Relaxed structures from a DFT study of interstitial Ni at the 30° Shockley partial in Ge (Fd-3m)

They can include metastable forms and reference structures, such as a clean host or a free molecule. Learned potentials proposed many of the starting structures, and made any amorphous part.

The defect in the perfect supercell (Ge576Ni, charge -1, net moment 1 μB), relaxed in r2SCAN:
577
Lattice="20.8635 -19.6703 0 20.8635 19.6703 0 0 0 16.0607" pbc="T T T"
Ge 20.862 -17.215 0.003
Ge 23.179 -16.395 0.003
Ge 16.224 -13.935 0.003
Ge 23.179 -13.936 0.003
Ge 18.541 -13.115 0.003
Ge 25.496 -13.117 0.002
Ge 11.587 -10.655 0.003
Ge 18.541 -10.657 0.003
Ge 25.496 -10.658 0.002
Ge 13.905 -9.835 0.003
Ge 20.858 -9.838 0.002
Ge 27.813 -9.841 0.002
Ge 13.905 -7.377 0.002
Ge 20.853 -7.379 0.004
Ge 27.82 -7.382 -0.002
Ge 9.27 -6.557 0.002
Ge 16.222 -6.558 0.002
Ge 23.169 -6.559 0.005
Ge 9.271 -4.099 0.003
Ge 16.224 -4.1 0.002
Ge 23.177 -4.1 0.002
Ge 37.096 -4.126 0.001
Ge 4.633 -3.28 0.003
Ge 11.588 -3.279 0.002
Ge 18.543 -3.281 0.001
Ge 25.495 -3.282 0
Ge 4.634 -0.822 0.003
Ge 11.589 -0.821 0.003
Ge 18.544 -0.824 0.002
Ge 25.499 -0.823 0
Ge 39.408 -0.826 0.002
Ge 6.952 -0.002 0.003
Ge 13.907 -0.001 0.003
Ge 20.861 -0.002 0.002
Ge 27.817 0.001 0
Ge 34.772 0 0.001
Ge 6.953 2.456 0.003
Ge 13.907 2.457 0.003
Ge 20.861 2.456 0.004
Ge 27.814 2.46 0.002
Ge 34.77 2.458 0.002
Ge 9.271 3.277 0.004
Ge 16.227 3.273 0.007
Ge 23.179 3.277 0.002
Ge 30.13 3.287 0.006
Ge 37.088 3.278 0.002
Ge 9.274 5.735 0.002
Ge 16.226 5.729 0.012
Ge 23.178 5.736 0.004
Ge 30.13 5.743 0.005
Ge 11.593 6.558 0.008
Ge 18.541 6.558 0.008
Ge 25.496 6.557 0.003
Ge 32.45 6.558 0.003
Ge 11.614 9.014 0.001
Ge 18.537 9.017 0.008
Ge 25.496 9.015 0.004
Ge 20.857 9.834 0.008
Ge 27.814 9.836 0.003
Ge 13.929 9.859 0.046
Ge 20.867 12.293 0.012
Ge 27.816 12.294 0.003
Ge 16.206 13.08 0.044
Ge 23.183 13.112 0.007
Ge 23.179 15.57 0.003
Ge 18.541 16.384 0.008
Ge 20.86 19.667 0.004
Ge 19.7 -16.395 2.01
Ge 19.701 -13.936 2.01
Ge 26.66 -13.934 2.01
Ge 15.064 -13.115 2.01
Ge 22.018 -13.116 2.01
Ge 15.063 -10.657 2.01
Ge 22.018 -10.658 2.01
Ge 28.983 -10.654 2.007
Ge 10.427 -9.834 2.01
Ge 17.381 -9.837 2.01
Ge 24.336 -9.838 2.009
Ge 10.428 -7.377 2.01
Ge 17.378 -7.379 2.01
Ge 24.336 -7.379 2.008
Ge 31.32 -7.371 2
Ge 12.745 -6.557 2.01
Ge 19.695 -6.559 2.01
Ge 26.656 -6.562 2.004
Ge 33.658 -6.593 1.98
Ge 5.794 -4.098 2.01
Ge 12.747 -4.099 2.01
Ge 19.7 -4.101 2.01
Ge 26.662 -4.103 2.003
Ge 33.614 -4.13 2
Ge 8.111 -3.279 2.01
Ge 15.065 -3.28 2.009
Ge 22.017 -3.28 2.009
Ge 28.984 -3.287 1.994
Ge 35.927 -3.29 1.999
Ge 1.159 -0.822 2.011
Ge 8.112 -0.822 2.011
Ge 15.066 -0.822 2.01
Ge 22.02 -0.822 2.009
Ge 28.979 -0.826 2.003
Ge 35.929 -0.83 2.007
Ge 3.476 -0.001 2.011
Ge 10.43 -0.002 2.011
Ge 17.385 -0.005 2.011
Ge 24.338 -0.001 2.007
Ge 31.296 -0.003 2.003
Ge 38.246 -0.005 2.009
Ge 3.477 2.457 2.01
Ge 10.431 2.456 2.011
Ge 17.386 2.451 2.013
Ge 24.337 2.457 2.01
Ge 31.292 2.458 2.008
Ge 38.246 2.454 2.009
Ge 5.794 3.278 2.01
Ge 12.749 3.274 2.013
Ge 19.702 3.277 2.012
Ge 26.654 3.279 2.009
Ge 33.61 3.278 2.009
Ge 12.753 5.731 2.013
Ge 19.701 5.735 2.014
Ge 26.654 5.738 2.011
Ge 33.609 5.736 2.01
Ge 15.075 6.541 2.028
Ge 8.114 6.557 2.009
Ge 22.019 6.556 2.013
Ge 28.971 6.562 2.011
Ge 15.073 8.992 2.025
Ge 22.019 9.014 2.014
Ge 28.972 9.019 2.011
Ge 10.437 9.838 1.999
Ge 17.385 9.832 2.024
Ge 24.337 9.835 2.012
Ge 17.406 12.292 2.023
Ge 24.344 12.293 2.013
Ge 19.718 13.108 2.027
Ge 26.659 13.114 2.011
Ge 19.708 15.567 2.013
Ge 22.023 16.39 2.013
Ge 20.861 -17.215 4.017
Ge 23.179 -16.394 4.017
Ge 16.223 -13.937 4.017
Ge 23.18 -13.935 4.017
Ge 18.54 -13.116 4.017
Ge 25.498 -13.115 4.017
Ge 11.586 -10.655 4.017
Ge 18.54 -10.658 4.017
Ge 25.5 -10.656 4.016
Ge 13.904 -9.836 4.017
Ge 20.858 -9.838 4.016
Ge 27.819 -9.837 4.014
Ge 13.902 -7.378 4.017
Ge 20.856 -7.379 4.015
Ge 27.822 -7.378 4.01
Ge 9.27 -6.557 4.019
Ge 16.219 -6.558 4.016
Ge 23.173 -6.559 4.013
Ge 30.145 -6.562 4.001
Ge 9.271 -4.099 4.018
Ge 16.223 -4.1 4.017
Ge 23.18 -4.101 4.013
Ge 30.138 -4.103 4.008
Ge 37.087 -4.105 4.011
Ge 4.637 -3.279 4.019
Ge 11.588 -3.28 4.018
Ge 18.54 -3.281 4.017
Ge 25.499 -3.282 4.01
Ge 32.459 -3.29 4
Ge 4.636 -0.82 4.018
Ge 11.589 -0.822 4.018
Ge 18.543 -0.823 4.019
Ge 25.498 -0.822 4.013
Ge 32.452 -0.828 4.01
Ge 39.406 -0.825 4.017
Ge 6.954 0 4.018
Ge 13.908 -0.004 4.019
Ge 20.86 -0.001 4.017
Ge 27.817 -0.003 4.01
Ge 34.77 -0.006 4.013
Ge 6.955 2.458 4.018
Ge 13.909 2.453 4.02
Ge 20.86 2.457 4.019
Ge 27.815 2.456 4.014
Ge 34.769 2.454 4.016
Ge 9.272 3.279 4.018
Ge 16.23 3.264 4.025
Ge 23.178 3.277 4.018
Ge 30.131 3.282 4.012
Ge 37.086 3.275 4.016
Ge 9.274 5.737 4.017
Ge 16.232 5.718 4.028
Ge 23.178 5.736 4.02
Ge 30.131 5.74 4.015
Ge 11.592 6.558 4.018
Ge 18.545 6.552 4.025
Ge 25.495 6.558 4.018
Ge 32.449 6.557 4.017
Ge 11.593 9.017 4.011
Ge 18.547 9.011 4.025
Ge 25.496 9.016 4.02
Ge 13.915 9.83 4.026
Ge 20.864 9.832 4.025
Ge 27.812 9.839 4.018
Ge 13.909 12.29 4.019
Ge 20.88 12.291 4.027
Ge 27.816 12.296 4.019
Ge 16.23 13.104 4.024
Ge 23.192 13.112 4.025
Ge 23.184 15.57 4.02
Ge 18.542 16.386 4.017
Ge 20.86 19.667 4.018
Ge 19.7 -16.395 6.025
Ge 19.701 -13.937 6.024
Ge 26.659 -13.934 6.025
Ge 15.063 -13.115 6.024
Ge 22.018 -13.116 6.024
Ge 15.063 -10.657 6.024
Ge 22.018 -10.658 6.023
Ge 28.978 -10.654 6.024
Ge 10.427 -9.834 6.025
Ge 17.38 -9.837 6.024
Ge 24.336 -9.838 6.022
Ge 10.429 -7.377 6.026
Ge 17.377 -7.379 6.022
Ge 24.332 -7.379 6.018
Ge 31.296 -7.377 6.012
Ge 12.746 -6.557 6.026
Ge 19.693 -6.559 6.02
Ge 26.65 -6.559 6.013
Ge 33.617 -6.563 6.024
Ge 5.795 -4.098 6.027
Ge 12.747 -4.1 6.026
Ge 19.7 -4.101 6.022
Ge 26.657 -4.1 6.018
Ge 33.611 -4.104 6.012
Ge 8.113 -3.279 6.026
Ge 15.065 -3.281 6.026
Ge 22.017 -3.28 6.02
Ge 28.977 -3.282 6.016
Ge 35.931 -3.286 6.02
Ge 1.158 -0.822 6.025
Ge 8.113 -0.821 6.026
Ge 15.067 -0.823 6.027
Ge 22.02 -0.822 6.023
Ge 28.974 -0.822 6.018
Ge 35.927 -0.826 6.023
Ge 3.475 -0.001 6.025
Ge 10.431 -0.001 6.026
Ge 17.386 -0.007 6.029
Ge 24.338 -0.002 6.021
Ge 31.29 0.004 6.013
Ge 38.245 -0.005 6.024
Ge 17.387 2.45 6.033
Ge 3.476 2.457 6.025
Ge 10.431 2.457 6.026
Ge 24.338 2.457 6.024
Ge 31.289 2.463 6.018
Ge 38.246 2.454 6.024
Ge 5.794 3.278 6.025
Ge 12.75 3.276 6.026
Ge 19.703 3.275 6.029
Ge 26.655 3.28 6.021
Ge 33.609 3.278 6.022
Ge 12.75 5.733 6.025
Ge 19.703 5.734 6.032
Ge 26.654 5.738 6.024
Ge 33.609 5.736 6.023
Ge 15.071 6.546 6.03
Ge 8.114 6.557 6.025
Ge 22.02 6.555 6.03
Ge 28.97 6.563 6.021
Ge 15.069 9.002 6.03
Ge 22.021 9.013 6.032
Ge 28.972 9.02 6.024
Ge 10.435 9.833 6.021
Ge 17.385 9.832 6.032
Ge 24.339 9.834 6.03
Ge 17.395 12.292 6.029
Ge 24.346 12.293 6.032
Ge 19.712 13.11 6.029
Ge 26.661 13.114 6.03
Ge 19.705 15.569 6.025
Ge 22.022 16.39 6.026
Ge 20.861 -17.215 8.032
Ge 23.178 -16.394 8.032
Ge 16.223 -13.935 8.031
Ge 23.179 -13.936 8.032
Ge 18.54 -13.116 8.031
Ge 25.496 -13.116 8.032
Ge 11.587 -10.654 8.032
Ge 18.54 -10.658 8.031
Ge 25.495 -10.657 8.03
Ge 13.905 -9.835 8.032
Ge 20.857 -9.838 8.03
Ge 27.813 -9.837 8.03
Ge 13.905 -7.377 8.033
Ge 20.85 -7.38 8.026
Ge 27.802 -7.378 8.022
Ge 9.272 -6.557 8.035
Ge 16.223 -6.558 8.032
Ge 23.163 -6.559 8.021
Ge 30.12 -6.563 8.007
Ge 9.271 -4.099 8.034
Ge 16.225 -4.1 8.033
Ge 23.174 -4.101 8.026
Ge 30.133 -4.1 8.023
Ge 37.092 -4.101 8.03
Ge 4.634 -3.279 8.034
Ge 11.589 -3.279 8.033
Ge 18.543 -3.283 8.033
Ge 25.492 -3.281 8.024
Ge 32.451 -3.266 8.007
Ge 4.635 -0.821 8.033
Ge 11.59 -0.821 8.033
Ge 18.545 -0.826 8.035
Ge 25.497 -0.822 8.028
Ge 32.446 -0.81 8.021
Ge 39.406 -0.823 8.033
Ge 6.953 -0.001 8.033
Ge 13.908 -0.002 8.034
Ge 20.862 -0.003 8.033
Ge 27.814 0.004 8.024
Ge 34.769 0 8.03
Ge 6.953 2.457 8.033
Ge 13.908 2.456 8.035
Ge 20.862 2.455 8.036
Ge 27.813 2.462 8.027
Ge 34.768 2.458 8.03
Ge 9.271 3.278 8.033
Ge 16.226 3.275 8.038
Ge 23.18 3.276 8.034
Ge 30.128 3.292 8.021
Ge 37.087 3.277 8.031
Ge 9.272 5.736 8.034
Ge 16.224 5.734 8.043
Ge 23.18 5.735 8.036
Ge 30.129 5.746 8.027
Ge 11.592 6.553 8.033
Ge 18.542 6.556 8.039
Ge 25.497 6.556 8.034
Ge 32.45 6.559 8.031
Ge 11.591 9.011 8.031
Ge 18.54 9.015 8.042
Ge 25.498 9.014 8.036
Ge 13.915 9.819 8.039
Ge 20.859 9.834 8.039
Ge 27.815 9.836 8.034
Ge 13.933 12.273 8.01
Ge 20.862 12.293 8.041
Ge 27.819 12.294 8.036
Ge 16.241 13.109 8.038
Ge 23.181 13.112 8.038
Ge 23.181 15.57 8.034
Ge 18.546 16.387 8.032
Ge 20.86 19.667 8.033
Ge 19.702 -16.393 10.04
Ge 19.701 -13.935 10.039
Ge 26.654 -13.939 10.04
Ge 15.065 -13.112 10.039
Ge 22.018 -13.117 10.039
Ge 15.065 -10.654 10.039
Ge 22.016 -10.658 10.038
Ge 28.969 -10.661 10.04
Ge 10.428 -9.835 10.041
Ge 17.383 -9.836 10.039
Ge 24.333 -9.839 10.037
Ge 10.43 -7.377 10.042
Ge 17.382 -7.378 10.039
Ge 24.315 -7.38 10.027
Ge 31.266 -7.383 10.013
Ge 12.747 -6.558 10.041
Ge 19.7 -6.56 10.039
Ge 26.624 -6.561 10.02
Ge 33.652 -6.588 10.047
Ge 5.793 -4.099 10.041
Ge 12.748 -4.099 10.041
Ge 19.702 -4.102 10.04
Ge 26.648 -4.101 10.03
Ge 33.606 -4.075 10.012
Ge 8.111 -3.279 10.041
Ge 15.066 -3.28 10.04
Ge 22.019 -3.281 10.038
Ge 28.962 -3.271 10.025
Ge 35.931 -3.273 10.032
Ge 1.156 -0.823 10.041
Ge 8.112 -0.821 10.041
Ge 15.067 -0.822 10.041
Ge 22.022 -0.823 10.04
Ge 28.973 -0.813 10.03
Ge 35.93 -0.816 10.039
Ge 3.474 -0.003 10.04
Ge 10.43 -0.001 10.041
Ge 17.386 -0.004 10.042
Ge 24.34 -0.003 10.038
Ge 31.284 0.029 10.02
Ge 38.248 0.001 10.041
Ge 3.474 2.455 10.04
Ge 10.43 2.457 10.041
Ge 17.385 2.454 10.045
Ge 24.339 2.456 10.04
Ge 31.286 2.48 10.027
Ge 38.248 2.46 10.039
Ge 5.791 3.274 10.04
Ge 12.749 3.277 10.042
Ge 19.702 3.277 10.043
Ge 26.657 3.278 10.038
Ge 33.611 3.283 10.037
Ge 12.748 5.735 10.044
Ge 19.701 5.736 10.046
Ge 26.656 5.737 10.041
Ge 33.61 5.74 10.038
Ge 8.108 6.552 10.041
Ge 22.019 6.555 10.044
Ge 28.973 6.558 10.04
Ge 22.018 9.014 10.046
Ge 28.974 9.016 10.042
Ge 10.423 9.829 10.032
Ge 24.337 9.834 10.043
Ge 24.34 12.293 10.044
Ge 19.7 13.111 10.049
Ge 26.657 13.113 10.042
Ge 19.703 15.57 10.043
Ge 22.02 16.389 10.041
Ge 15.065 6.559 10.051
Ge 15.061 9.021 10.064
Ge 17.381 9.835 10.052
Ge 17.379 12.293 10.06
Ge 20.859 -17.216 12.048
Ge 23.176 -16.398 12.048
Ge 16.228 -13.927 12.047
Ge 23.173 -13.941 12.047
Ge 18.545 -13.111 12.048
Ge 25.489 -13.126 12.048
Ge 11.588 -10.655 12.048
Ge 18.543 -10.654 12.047
Ge 25.486 -10.67 12.045
Ge 27.798 -9.856 12.049
Ge 13.906 -9.836 12.048
Ge 20.861 -9.836 12.047
Ge 13.906 -7.378 12.048
Ge 20.858 -7.378 12.047
Ge 27.734 -7.402 12.035
Ge 9.27 -6.557 12.049
Ge 16.223 -6.558 12.048
Ge 23.175 -6.559 12.046
Ge 9.271 -4.099 12.048
Ge 16.225 -4.1 12.048
Ge 23.179 -4.1 12.045
Ge 30.116 -4.088 12.034
Ge 37.086 -4.097 12.047
Ge 4.633 -3.28 12.049
Ge 11.588 -3.279 12.048
Ge 18.543 -3.281 12.047
Ge 25.497 -3.282 12.044
Ge 4.634 -0.822 12.048
Ge 11.589 -0.821 12.048
Ge 18.544 -0.823 12.049
Ge 25.5 -0.823 12.045
Ge 39.406 -0.822 12.049
Ge 32.446 -0.737 12.035
Ge 6.951 -0.002 12.048
Ge 13.907 -0.001 12.049
Ge 20.862 -0.002 12.048
Ge 27.817 0 12.044
Ge 34.782 0.02 12.049
Ge 6.952 2.456 12.048
Ge 20.861 2.456 12.05
Ge 27.815 2.459 12.046
Ge 34.778 2.472 12.045
Ge 9.27 3.277 12.048
Ge 23.18 3.277 12.048
Ge 30.132 3.282 12.046
Ge 37.095 3.288 12.048
Ge 9.27 5.734 12.05
Ge 30.132 5.739 12.048
Ge 11.588 6.558 12.049
Ge 25.496 6.556 12.049
Ge 32.451 6.557 12.047
Ge 11.583 9.015 12.048
Ge 27.814 9.836 12.049
Ge 27.816 12.294 12.05
Ge 18.54 16.389 12.048
Ge 20.86 19.667 12.048
Ge 30.053 -6.612 12.073
Ge 32.474 -3.187 12.072
Ge 13.907 2.457 12.05
Ge 16.226 3.276 12.051
Ge 16.223 5.734 12.057
Ge 23.178 5.736 12.051
Ge 18.541 6.558 12.054
Ge 18.538 9.017 12.061
Ge 25.496 9.015 12.051
Ge 13.901 9.839 12.08
Ge 20.858 9.834 12.054
Ge 20.861 12.293 12.057
Ge 16.224 13.114 12.076
Ge 23.179 13.111 12.051
Ge 23.179 15.57 12.05
Ge 13.917 12.29 12.266
Ge 32.62 -5.858 12.39
Ge 28.968 -3.275 14.048
Ge 19.707 -16.387 14.056
Ge 19.704 -13.931 14.056
Ge 26.649 -13.947 14.056
Ge 15.065 -13.113 14.056
Ge 22.021 -13.114 14.056
Ge 15.065 -10.655 14.056
Ge 22.02 -10.656 14.055
Ge 28.963 -10.676 14.057
Ge 10.428 -9.835 14.056
Ge 17.383 -9.836 14.055
Ge 24.336 -9.838 14.055
Ge 10.429 -7.377 14.056
Ge 17.382 -7.378 14.055
Ge 24.324 -7.379 14.06
Ge 31.385 -7.431 14.114
Ge 12.746 -6.557 14.055
Ge 19.699 -6.559 14.055
Ge 26.637 -6.562 14.063
Ge 33.695 -4.167 14.11
Ge 5.793 -4.099 14.056
Ge 12.748 -4.099 14.056
Ge 19.702 -4.101 14.055
Ge 26.653 -4.102 14.053
Ge 8.111 -3.279 14.056
Ge 15.065 -3.28 14.055
Ge 22.02 -3.281 14.054
Ge 35.956 -3.254 14.059
Ge 1.155 -0.825 14.056
Ge 8.112 -0.821 14.056
Ge 15.066 -0.822 14.056
Ge 22.021 -0.822 14.055
Ge 28.976 -0.817 14.053
Ge 35.944 -0.804 14.056
Ge 3.472 -0.006 14.056
Ge 10.429 -0.001 14.056
Ge 17.385 -0.003 14.056
Ge 24.34 -0.003 14.053
Ge 31.29 0.018 14.063
Ge 38.256 0.012 14.056
Ge 3.471 2.451 14.056
Ge 10.43 2.457 14.056
Ge 17.384 2.455 14.059
Ge 24.339 2.456 14.055
Ge 31.288 2.471 14.061
Ge 38.255 2.467 14.055
Ge 5.787 3.268 14.056
Ge 12.748 3.279 14.057
Ge 19.702 3.277 14.058
Ge 26.656 3.278 14.054
Ge 33.611 3.281 14.055
Ge 12.749 5.737 14.059
Ge 19.7 5.736 14.061
Ge 26.655 5.737 14.056
Ge 33.611 5.738 14.056
Ge 8.1 6.542 14.057
Ge 15.069 6.553 14.068
Ge 22.018 6.556 14.058
Ge 28.973 6.559 14.056
Ge 15.055 9.008 14.089
Ge 22.018 9.015 14.061
Ge 28.973 9.017 14.056
Ge 10.412 9.802 14.06
Ge 17.372 9.841 14.064
Ge 24.336 9.835 14.058
Ge 17.386 12.303 14.088
Ge 24.339 12.293 14.059
Ge 19.704 13.108 14.067
Ge 26.656 13.113 14.057
Ge 19.699 15.567 14.058
Ge 22.016 16.388 14.057
Ni 33.606 -6.552 14.209
Ge 30.145 -4.109 16.044
Ge 13.888 12.303 15.967
Ge 30.143 -6.569 16.055
Ge 32.465 -3.291 16.053
Ge 32.457 -0.828 16.058
